Computed values

When PbBaCl4 (P4/mmm) is calculated with DFT-PBEsol, the mean electron mass is 0.43 m_e.
When AlGa3In4P8 (P-4m2) is calculated with AK13, the mean electron mass is 0.21 m_e.
When Cs3RbAu2P2 (Pm) is calculated with DFT (LDA), the mean electron mass is 0.31 m_e.
We ran AM05 on SnGa2MgO6 (R3) and found that its mean electron mass is 0.25 m_e.
When Na3KRb2F6 (C2) is calculated with DFT-HSE06, the mean electron mass is 0.55 m_e.
We ran mBJ on Mg2SnS3 (P-3m1) and found that its mean electron mass is 0.50 m_e.
When Mg2NaCsAs2 (P4mm) is calculated with DFT-PBEsol, the mean electron mass is 0.13 m_e.
When PtNa2S2 (Immm) is calculated with r²SCAN+SOC (remark: doubtful), the mean electron mass is 0.45 m_e.
When In3GaAlP5 (R3m) is calculated with r²SCAN+rVV10, the mean electron mass is 0.13 m_e.
When Cs6OS2 (P-3m1) is calculated with DFT-r2SCAN, the mean electron mass is 0.44 m_e.
We ran DFT-r2SCAN on MgBeZn2Se4 (R3m) and found that its mean electron mass is 0.17 m_e.
We ran HISS on KRuF6 (R-3) (remark: doubtful) and found that its mean electron mass is 8.37 m_e.